Simulation summary

Task: estimate the DFT (LDA) result for chalcopyrite CuBSe2 in I-42d.
Answer: volume 16.7 Å³/atom

Q: What does DFT (r2SCAN) give for BiLi₂NaO₄ in Fmmm?
A: The volume is 10.7 Å³/atom.

Q: What does PET-MAD-S 1.6 (machine-learned potential) give for AlMg₃Pd in Pmmn?
A: The volume is 19.1 Å³/atom.

Q: What does DFT-PBEsol give for BaCeN₂ in P6₃/mmc?
A: The volume is 17.9 Å³/atom.